Within r2SCAN, interstitial Ag in diamond cubic Si (Fd-3m) (in the lowest form on its migration path) (remark: this method missed its lab check) is found to have a relaxation volume (charge state +1, electron reservoir at the VBM) of 14.2 Å^3 and a relaxation volume of the defect with charge +1, electron chemical potential at the CBM of 11.4 Å^3. Interstitial Cu in 4H-SiC (P63mc) (in the lowest form on its migration path) was studied in PBEsol (remark: a rival form or path lies close; not checked against measurements), where its relaxation volume (charge state +1, electron reservoir at the VBM) equals 10.2 Å^3 and its relaxation volume of the defect with charge +1, electron chemical potential at the CBM equals 10.4 Å^3. Silicon-site sulfur (S_Si) in α-molybdenum disilicide (I4/mmm) was studied in RPBE (remark: not checked against measurements), where its relaxation volume equals 1.1 Å^3, its formation energy sensitivity to equibiaxial tensile strain in the (001) plane, ∂E_form/∂ε equals -46 meV/% and its strain coefficient of the formation energy for uniaxial stress along [100], tension positive equals -17 meV/%. Interstitial platinum (Ptᵢ) in alpha-quartz silicon dioxide (P3₂21) (energetically preferred configuration in each charge state) was studied in r2SCAN (remark: not checked against measurements), where its relaxation volume (charge state +1, electron reservoir at the VBM) equals 16.5 Å^3 and its relaxation volume of the defect with charge +1, electron chemical potential at the CBM equals 31.4 Å^3. Within r2SCAN, a platinum antisite on the aluminum site (Pt_Al) in PtAl (P2₁3) is found to have a relaxation volume in a 216-site supercell of 4.3 Å^3, a d_min(defect–Pt) of 2.73 angstrom and a Bader charge of the Pt defect atom of -0.65 e. Within HSE06, a fluorine–vacancy defect pair (F_O–V_O) in beta-gallia (energetically preferred configuration in each charge state) (remark: not checked against measurements) is found to have a relaxation volume (charge state +1, electron reservoir at the VBM) of -1.7 Å^3, a relaxation volume of the defect with charge +1, electron chemical potential at the CBM of 5.7 Å^3, a dE_f/dε_∥ ((001) biaxial strain, tension positive, charge state +1, E_F = E_VBM) of 88 meV/% and a linear coefficient of E_f(ε) for uniaxial stress in the [100] direction, ε > 0 in tension, charge state +1, ε_F at the VBM of -35 meV/%. Within r2SCAN, a carbon–lithium defect pair (C_N–Li_Al) in wurtzite aluminum nitride (energetically preferred configuration in each charge state) (remark: not checked against measurements) is found to have a relaxation volume (charge state -1, electron reservoir at the VBM) of 6.3 Å^3, a relaxation volume of the defect with charge -1, electron chemical potential at the CBM of -0.5 Å^3, a dE_f/dε_∥ ((001) biaxial strain, tension positive, charge state -1, E_F = E_VBM) of -341 meV/% and a linear coefficient of E_f(ε) for uniaxial stress in the [100] direction, ε > 0 in tension, charge state -1, ε_F at the VBM of -121 meV/%. A nitrogen–hydrogen defect pair (N_O–Hᵢ) in anatase (titania) (energetically preferred configuration in each charge state) was studied in DD-r²SCAN (remark: not checked against measurements), where its relaxation volume of the defect with charge 0 equals 2.4 Å^3, its strain derivative of the formation energy in charge state 0 under tensile biaxial strain in the (001) plane equals -38 meV/%, its strain sensitivity of the defect formation energy under [100] uniaxial tensile stress, signed minimum over orientations (q = 0) equals -35 meV/% and its dE_f/dε for uniaxial stress ∥ [100] (ε > 0 in tension, q = 0, max. over orientations) equals 4 meV/%. Nitrogen-site oxygen (O_N) in boron nitride (BN) (F-43m) (energetically preferred configuration in each charge state) was studied in HSE06 (remark: not checked against measurements), where its relaxation volume (charge state -1, electron reservoir at the VBM) equals 4.6 Å^3, its relaxation volume of the defect with charge -1, electron chemical potential at the CBM equals 4.1 Å^3, its lowest (most negative or least positive) strain derivative of the formation energy among defect orientations, (001) biaxial tension, charge state -1, Fermi level at the valence band maximum equals -202 meV/%, its maximum dE_f/dε over defect orientations for biaxial tensile strain in the (001) plane, q = -1, E_F at the VBM equals -141 meV/%, its rate of change of the formation energy with uniaxial-stress tensile strain along [110], q = -1, Fermi energy at the valence band edge, lowest value over orientations equals -139 meV/% and its formation energy change per unit tensile strain under [110] uniaxial stress, highest value over orientations, q = -1, E_F at the valence band maximum equals -4 meV/%. Within DD-r²SCAN, Mg on C's site in C (Fd-3m) (in its lowest form at each charge) is found to have a relaxation volume (charge state -2, electron reservoir at the VBM) of 11.2 Å^3, a relaxation volume of the defect with charge -2, electron chemical potential at the CBM of 9.5 Å^3, a dE_f/dε_∥ ((001) biaxial strain, tension positive, charge state -2, E_F = E_VBM) of -586 meV/% and a linear coefficient of E_f(ε) for uniaxial stress in the [110] direction, ε > 0 in tension, charge state -2, ε_F at the VBM of -290 meV/%. A vacancy–hydrogen defect pair (V_Ga–Hᵢ) in wurtzite gallium(III) nitride (energetically preferred configuration in each charge state) was studied in r2SCAN (remark: not checked against measurements), where its relaxation volume (charge state -1, electron reservoir at the VBM) equals 1.5 Å^3, its relaxation volume of the defect with charge -1, electron chemical potential at the CBM equals -4.2 Å^3, its dE_f/dε_∥ ((001) biaxial strain, tension positive, charge state -1, E_F = E_VBM) equals 16 meV/%, its rate of change of the formation energy with uniaxial-stress tensile strain along [100], q = -1, Fermi energy at the valence band edge, lowest value over orientations equals 0 meV/% and its formation energy change per unit tensile strain under [100] uniaxial stress, highest value over orientations, q = -1, E_F at the valence band maximum equals 16 meV/%. Within PBEsol, aluminum-site titanium (Ti_Al) in L12 scandium trialuminide (Pm-3m) (remark: not checked against measurements) is found to have a relaxation volume of 5.2 Å^3, a local moment of the impurity atom of 0.0 Bohr magnetons, a total magnetization change on defect formation of 0.0 Bohr magnetons, a minimum dE_f/dε over defect orientations for biaxial tensile strain in the (001) plane of -62 meV/%, a biaxial strain coefficient of the defect formation energy ((001) plane, tensile positive), highest value over all orientations of -18 meV/% and a dE_f/dε for uniaxial stress ∥ [100] (ε > 0 in tension, min. over orientations) of -43 meV/%. Within HSE06, silicon-site platinum (Pt_Si) in zinc blende SiGe (F-43m) (ordered alloy, lowest-energy configuration for each charge state) (remark: the same atoms are lower as another defect; the spin is unsure; not checked against measurements) is found to have a relaxation volume of the defect with charge 0 of 0.6 Å^3, a minimum dE_f/dε over defect orientations for biaxial tensile strain in the (001) plane, charge state 0 of -80 meV/%, a maximum dE_f/dε over defect orientations for biaxial tensile strain in the (001) plane, charge state 0 of 148 meV/%, a strain sensitivity of the defect formation energy under [110] uniaxial tensile stress, signed minimum over orientations (q = 0) of -39 meV/% and a dE_f/dε for uniaxial stress ∥ [110] (ε > 0 in tension, q = 0, max. over orientations) of 71 meV/%. Within HSE06, an aluminum–carbon defect pair (Al_Hf–C_O) in HZO (HfZrO₄) (Pc) (ordered alloy, lowest-energy configuration for each charge state) (remark: the pair may not be bound; not checked against measurements) is found to have a relaxation volume (charge state -3, electron reservoir at the VBM) of 7.5 Å^3, a relaxation volume of the defect with charge -3, electron chemical potential at the CBM of 2.2 Å^3, a dE_f/dε_∥ ((001) biaxial strain, tension positive, charge state -3, E_F = E_VBM) of -83 meV/% and a linear coefficient of E_f(ε) for uniaxial stress in the [100] direction, ε > 0 in tension, charge state -3, ε_F at the VBM of 37 meV/%. Within r2SCAN, H at a vacancy trap on the V sublattice of divanadium nitride (V₂N) (P-31m) (5 V and 2 N around the hydrogen atom) (remark: rough, from a coarse k-mesh) is found to have a relaxation volume of -2.0 Å^3. An oxygen divacancy (V_O–V_O) in sinoite (disilicon dinitride oxide) (energetically preferred configuration in each charge state) was studied in HSE06 (remark: not checked against measurements), where its relaxation volume (charge state +2, electron reservoir at the VBM) equals -6.1 Å^3, its relaxation volume of the defect with charge +2, electron chemical potential at the CBM equals 12.4 Å^3, its dE_f/dε_∥ ((001) biaxial strain, tension positive, charge state +2, E_F = E_VBM) equals 200 meV/% and its linear coefficient of E_f(ε) for uniaxial stress in the [100] direction, ε > 0 in tension, charge state +2, ε_F at the VBM equals 230 meV/%.